KCoRhSe3 [P21/m] was studied in DFT-r2SCAN, where its mean Bader charge (K) equals 0.82 e, its mean Bader charge (Co) equals 0.64 e, its mean Bader charge (Rh) equals 0.35 e and its mean Bader charge (Se) equals -0.60 e.

GeSeTe2Y4 [P2/m, monoclinic] was studied in r2SCAN+rVV10, where its mean interband ε2 from 800 to 2500 nm equals 7.5.

Within DFT-r2SCAN, AlF6K2Tl [R-3, rhombohedral] is found to have an electrons per atom (filled shells, Al 3p) of 0.5, a band centre from the valence band top (filled shells, Al 3p) of -3.59 eV, an electrons per atom (filled shells, F 2p) of 5.7 and a band centre from the valence band top (filled shells, F 2p) of -2.40 eV.

Within DFT-r2SCAN, Ag2S [Cmcm, orthorhombic] is found to have an electrons per atom (filled shells, Ag 4d) of 9.8, a band centre from the valence band top (filled shells, Ag 4d) of -3.54 eV, an electrons per atom (filled shells, S 3p) of 4.9 and a band centre from the valence band top (filled shells, S 3p) of -3.08 eV.

Within DFT-r2SCAN, Cs3MgF5 [I4/mcm] is found to have an electron mass (in the ab plane) of 0.51 m_e and an electron mass (along c) of 0.45 m_e.

NaCl-type PPr was studied in r2SCAN+rVV10, where its states at the Fermi level equals 0.084 per eV per atom.

SbSi2Zr5 [I4/mcm, tetragonal] was studied in DFT-r2SCAN, where its bulk modulus equals 127 GPa.

Y2Rh4GaSi3 [P-4m2] was studied in DFT-r2SCAN, where its interband ε2 (0.5 eV) equals 67, its interband ε2 (0.75 eV) equals 55, its interband ε2 (1 eV) equals 38, its interband ε2 (1.25 eV) equals 27, its interband ε2 (1.5 eV) equals 20 and its interband ε2 (2 eV) equals 12.

Cs3NpPb2S6 [C2/m, monoclinic] was studied in r2SCAN+rVV10, where its hole mass (along b) equals 1.3 m_e, its hole mass (at 9° from a) equals 2.0 m_e and its hole mass (at 9° from the normal to the ab plane) equals 14 m_e.

Within DFT-r2SCAN, CrIr5P [P4/mmm, tetragonal] is found to have a net magnetic moment of 0.18 μB per atom.

ClFe3O10Te3 [P21/c, monoclinic] was studied in r2SCAN+U, where its net magnetic moment equals 0.00 μB per atom.

Within DFT-r2SCAN, Fr2AgCmF6 [Fm-3m, cubic] is found to have a site moments (Cm) of 6.34 μB.